Simulation summary

Calculations on orthorhombic BaS₃Th in Pnma with mBJ yield a theoretical excess of the least direct gap over the band gap in mBJ of 0.06 eV. Calculations on K3AsSe3 in P213 with mBJ yield a theoretical excess of the least direct gap over the band gap in mBJ of 0.00 eV.